Computed values

compound	system	method	remark	calculated change in the band gap on doping (between the host-like band edges) [eV]
As-doped ZnO (P63mc, 1.39% of Zn sites substituted, 5.9×10²⁰ cm⁻³)	periodic charge-neutral dopants, lattice of the undoped crystal from r2SCAN, site point group m, no spin-orbit coupling	LAK on r²SCAN geometries	the same calculation in HSE06 missed its lab check; another form is close in energy, and other methods may prefer it	0.138
ZnO (P63mc) with Nb on 1.39% of the Zn sites (5.9×10²⁰ cm⁻³)	periodic array of neutral dopants, at the undoped r2SCAN lattice, site symmetry m, no spin-orbit coupling	LAK on r²SCAN geometries	the same calculation in HSE06 missed its lab check; another form is close in energy, and other methods may prefer it	-0.005
ZnTe (F-43m) with Br on 3.12% of the Te sites (5.6×10²⁰ cm⁻³)	periodic array of neutral dopants, at the undoped r2SCAN+rVV10 lattice, no spin-orbit coupling	TASK on r²SCAN geometries	the same calculation in HSE06 missed its lab check	-0.170
AlSb (F-43m) at a substitutional Sn doping level of 2.7×10²⁰ cm⁻³ (Al-site dopant fraction x = 1.56%)	periodically arranged neutral impurities, cell dimensions from r2SCAN+rVV10 for the undoped crystal, no spin-orbit interaction	LAK on r²SCAN geometries	not checked against measurements	-0.021
Ga-doped Si$_{3}$Ge (P-4m2, 1.56% of Ge sites substituted, 1.9×10²⁰ cm⁻³)	neutral dopants arranged periodically in an ordered alloy, fixed undoped r2SCAN cell, without spin-orbit interaction	TASK on r²SCAN geometries	the same calculation in HSE06 missed its lab check	-0.029
MgZnO$_{2}$ (Pmc2₁) with 3.12% Ge on the Zn site, 6.6×10²⁰ Ge atoms/cm³	ordered alloy, periodic neutral dopants, undoped r2SCAN lattice, site symmetry m, no SOC	TASK on r²SCAN geometries	not checked against measurements; another form is close in energy, and other methods may prefer it; other states lie between the host-like edges	0.163
rutile-phase GeO$_{2}$ (space group P42/mnm) with 4.17% of the Ge atoms replaced by Ce (1.5×10²¹ cm⁻³)	neutral dopants in periodic images, cell of undoped host at r2SCAN, D$_{2h}$, no SOC	LAK on r²SCAN geometries	the same calculation in HSE06 missed its lab check; another form is close in energy, and other methods may prefer it; other states lie between the host-like edges	0.268
InSb (F-43m) at a substitutional Ge doping level of 4.5×10²⁰ cm⁻³ (In-site dopant fraction x = 3.12%)	periodically arranged neutral impurities, cell dimensions from r2SCAN+rVV10 for the undoped crystal, no spin-orbit interaction	HSE06 on r²SCAN geometries	this method missed its lab check	-0.220